AlSbTeZn [No. 160], +2% axial strain along [1-100] at fixed cross-section by GGA-PBEsol (remark: doubtful) -> mean electronic relative permittivity 10.65, long-wavelength refractive index (mean over directions) 3.263
Ga3Li3PdPt2Zr3 [No. 44] by GGA-PBEsol (remark: doubtful) -> mean electronic relative permittivity 18.49, long-wavelength refractive index (mean over directions) 4.300
CdO4Sc2 [No. 160] by AM05+U -> mean electronic relative permittivity 4.732, long-wavelength refractive index (mean over directions) 2.175, birefringence (extraordinary less ordinary index) 0.022
SrAs2SeS3 [P1] by GGA-PBEsol (remark: doubtful: it relaxed to a cell whose proportions differ from the given one's by over 8%) -> mean electronic relative permittivity 8.211, long-wavelength refractive index (mean over directions) 2.865
ordered Ba2Sn0.5Si0.5Te4 [No. 6] by GGA-PBEsol (remark: doubtful) -> mean electronic relative permittivity 8.531, long-wavelength refractive index (mean over directions) 2.921
CdHgMgTe3 [No. 8] by GGA-PBEsol (remark: doubtful) -> mean electronic relative permittivity 9.353, long-wavelength refractive index (mean over directions) 3.058
NaLi3Cl2I2 [C2] by r²SCAN -> mean electronic relative permittivity 2.704, long-wavelength refractive index (mean over directions) 1.644
Li2SbSe4Y [No. 10] by GGA-PBEsol -> mean electronic relative permittivity 10.03, long-wavelength refractive index (mean over directions) 3.167
AuNaORb2 [No. 123] by GGA-PBEsol (remark: doubtful) -> mean electronic relative permittivity 4.987, long-wavelength refractive index (mean over directions) 2.233
InP [P42/mnm] by GGA-PBEsol (remark: doubtful) -> mean electronic relative permittivity 10.43, long-wavelength refractive index (mean over directions) 3.230; vs measured: InP (F-43m): electronic permittivity 9.52 (single crystal, optical value extrapolated to zero energy); InP (phase not stated): refractive index 3.1 (300 K, infrared)
Br4KPdRb [No. 47], +1.12% shear, axes [001] and [100] by GGA-PBEsol (remark: doubtful) -> mean electronic relative permittivity 3.124, long-wavelength refractive index (mean over directions) 1.767
ordered In0.5Ga0.5P [No. 65], P = 6 GPa by GGA-PBEsol (remark: doubtful) -> mean electronic relative permittivity 9.812, long-wavelength refractive index (mean over directions) 3.132
Cs2NaSeTaTe3 [No. 8] by GGA-PBEsol -> mean electronic relative permittivity 5.262, long-wavelength refractive index (mean over directions) 2.294
3C-SiC [F-43m], +2.25% shear strain between [110] and [001] by LDA -> mean electronic relative permittivity 6.972, long-wavelength refractive index (mean over directions) 2.640; vs measured: unstrained SiC (cubic, F-43m): refractive index 2.65 (at 589 nm); unstrained SiC (zincblende, F-43m): electronic permittivity 6.48
CuLuO2 [No. 194] by HLE16 -> mean electronic relative permittivity 3.561, long-wavelength refractive index (mean over directions) 1.887, birefringence (extraordinary less ordinary index) -0.077
RbAsF4 [C2] by HLE16 -> mean electronic relative permittivity 1.891, long-wavelength refractive index (mean over directions) 1.375
Br4GeK2 [No. 12] by r²SCAN+D3(BJ) -> mean electronic relative permittivity 3.727, long-wavelength refractive index (mean over directions) 1.931
chalcopyrite ZnGeP2 [I-42d], -0.5% biaxial strain in the (110) plane by GGA-PBEsol (remark: doubtful) -> mean electronic relative permittivity 12.21, long-wavelength refractive index (mean over directions) 3.495; vs measured: unstrained ZnGeP2 (chalcopyrite, I-42d): electronic permittivity 10.07, refractive index 3.09
NbO3Tl [No. 160] by GGA-PBEsol -> mean electronic relative permittivity 6.987, long-wavelength refractive index (mean over directions) 2.643
ordered K0.5Na0.5ICl2 [No. 2] by GGA-PBEsol -> mean electronic relative permittivity 3.271, long-wavelength refractive index (mean over directions) 1.808
Ag2H6N2IBr [Pm] by r²SCAN+D3(BJ) -> mean electronic relative permittivity 3.606, long-wavelength refractive index (mean over directions) 1.899
CsNaZnO2 [C2/c] by r²SCAN -> mean electronic relative permittivity 3.488, long-wavelength refractive index (mean over directions) 1.868
FInO3Se [No. 11] by r²SCAN+D3(BJ)-ATM -> mean electronic relative permittivity 3.096, long-wavelength refractive index (mean over directions) 1.760
ordered MgSn0.5Si0.5O3 [No. 12] by GGA-PBEsol -> mean electronic relative permittivity 3.797, mean lattice thermal conductivity at 300 K 5.483 W/(m K), mean lattice thermal conductivity at 300 K with a single isotope of each element 5.514 W/(m K), long-wavelength refractive index (mean over directions) 1.948